At the HSE06 hybrid DFT level, interstitial Al in AlVO4 (C2/m) shows a (+3/+2) CTL above the VBM of 1.60 eV, a (+3/+2) CTL below the CBM of 2.27 eV, a (+2/0) CTL above the VBM of 2.36 eV and a (+2/0) CTL below the CBM of 1.51 eV.

According to r2SCAN+rVV10 with HSE06 band edges, Sb on Se's site in Ba2P2Se6 (P21/c) (site 4e at 0.33 0.52 0.26) has a number of unpaired spins in charge state +3 of 0.00, a number of unpaired spins in charge state +2 of 1, a number of unpaired spins in charge state 0 of 1 and a number of unpaired spins in charge state -1 of 0.00.

According to r2SCAN with HSE06 band edges, Ta vacancy in AlTaO4 (I41md) (remark: further charges may be stable) has an emission bandwidth at room temperature for hole capture by a center of charge -4 of 0.65 eV.

According to r2SCAN+rVV10 with HSE06 band edges, a Mn-on-Zn substitution in ZnErCsSe3 (Cmcm) (remark: 4f levels left out) has a (+1/0) CTL above the VBM of 0.12 eV, a (+1/0) CTL below the CBM of 2.92 eV, a (0/-1) CTL above the VBM of 2.78 eV and a (0/-1) CTL below the CBM of 0.27 eV.